Simulation summary

A hydroxyl's O at interstitial H (charge +1) in amorphous oxide with a metal composition of In:Ga:Zn = 5:1:6 was studied in r²SCAN with half a core hole (remark: such values missed their lab check; a learned potential made the glass; some sites include a lasting rearrangement of the glass), where its center of gravity of the O K-edge absorption from 528 to 548 eV (mean of 16 sites, 1 eV broadening, energy scale calibrated to the measured ZnO peak) equals 539.86 eV, its normalized first moment of the O K-edge XAS over 528–548 eV (1 eV broadening, energy axis aligned to the experimental ZnO peak, lowest of 16 sites) equals 539.46 eV, its highest O K-edge XAS centroid among 16 sites (528–548 eV window, 1 eV broadening, aligned to the experimental peak of ZnO) equals 540.16 eV, its 1-sigma spread of the intensity-weighted mean energy of the O K-edge absorption over 16 sites equals 0.19 eV, its O K-edge XAS centroid (528–548 eV, 1 eV broadening, calibrated to the measured ZnO peak), averaged over the 8 sites bonded to 2 In and 1 Zn equals 539.77 eV and its O K-edge XAS centroid (528–548 eV, 1 eV broadening, calibrated to the measured ZnO peak), averaged over the 5 sites bonded to 1 In and 2 Zn equals 539.97 eV.
A hydroxyl's O at interstitial H (charge +1) in amorphous In-Zn oxide (In:Zn = 1:3) was studied in r²SCAN with half a core hole (remark: such values missed their lab check; a learned potential made the glass; some sites include a lasting rearrangement of the glass), where its center of gravity of the O K-edge absorption from 528 to 548 eV (mean of 15 sites, 1 eV broadening, energy scale calibrated to the measured ZnO peak) equals 540.01 eV, its normalized first moment of the O K-edge XAS over 528–548 eV (1 eV broadening, energy axis aligned to the experimental ZnO peak, lowest of 15 sites) equals 539.35 eV, its highest O K-edge XAS centroid among 15 sites (528–548 eV window, 1 eV broadening, aligned to the experimental peak of ZnO) equals 540.67 eV, its 1-sigma spread of the intensity-weighted mean energy of the O K-edge absorption over 15 sites equals 0.29 eV, its O K-edge XAS centroid (528–548 eV, 1 eV broadening, calibrated to the measured ZnO peak), averaged over the 3 sites bonded to 1 In and 2 Zn equals 539.70 eV and its centre of gravity of the oxygen K-edge absorption spectrum over 528–548 eV, with 1 eV broadening and calibration to the measured peak of ZnO, averaged across the 9 sites with 3 Zn as bonded neighbours equals 540.15 eV.
Within r²SCAN with half a core hole, the O atom (of those within 4 Å) whose 1s level changes most at an O vacancy (charge 0) in amorphous In-Ga-Zn oxide (In:Ga:Zn = 1:1:4) (remark: such values missed their lab check; a learned potential made the glass; some sites may ionize in a larger cell; some sites include a lasting rearrangement of the glass) is found to have a center of gravity of the O K-edge absorption from 528 to 548 eV (mean of 16 sites, 1 eV broadening, energy scale calibrated to the measured ZnO peak) of 538.75 eV, a normalized first moment of the O K-edge XAS over 528–548 eV (1 eV broadening, energy axis aligned to the experimental ZnO peak, lowest of 16 sites) of 538.01 eV, a highest O K-edge XAS centroid among 16 sites (528–548 eV window, 1 eV broadening, aligned to the experimental peak of ZnO) of 539.07 eV, a 1-sigma spread of the intensity-weighted mean energy of the O K-edge absorption over 16 sites of 0.28 eV, an O K-edge XAS centroid (528–548 eV, 1 eV broadening, calibrated to the measured ZnO peak), averaged over the 4 sites bonded to 1 Ga and 3 Zn of 538.84 eV and a centre of gravity of the oxygen K-edge absorption spectrum over 528–548 eV, with 1 eV broadening and calibration to the measured peak of ZnO, averaged across the 4 sites with 4 Zn as bonded neighbours of 538.69 eV.
The O atom (of those within 4 Å) whose 1s level changes most at an O vacancy (charge +2) in a-InGaZnO₄ model prepared by cooling at 3 K/ps was studied in r²SCAN with a full core hole (remark: such values missed their lab check; a learned potential made the glass; some sites aren't minima in HSE06; some sites include a lasting rearrangement of the glass), where its highest O K-edge XAS centroid among 16 sites (528–548 eV window, 1 eV broadening, aligned to the experimental peak of ZnO) equals 539.09 eV, its 1-sigma spread of the intensity-weighted mean energy of the O K-edge absorption over 16 sites equals 0.30 eV, its E_onset(defect) − E_onset(defect-free) for the O K edge of the same atom, averaged over 16 sites equals -0.05 eV, its chemical shift of the O K absorption edge onset relative to the same atom with no defect (bottom of the range over 16 sites) equals -1.05 eV, its O K-edge absorption onset shift relative to the same atom without the defect, maximum over 16 sites equals 1.14 eV and its standard deviation (1σ) of the O K-edge absorption onset shift over 16 sites equals 0.54 eV.